Calculated properties

PbZrO₄ in P2/c was studied in G0W0 with spin-orbit coupling, where its theoretical bandgap energy equals 3.45 eV. Sr₂Ga₂O₅ in Pbca was studied in HSE06, where its theoretical bandgap energy equals 4.83 eV. LN-type zinc metastannate was studied in r2SCANh, where its theoretical bandgap energy equals 3.00 eV. In experiments on ZnSnO3 (R3c), the band gap is 3.4 eV. Li2BeSiO4 in Pc was studied in HSE06, where its theoretical bandgap energy equals 8.04 eV.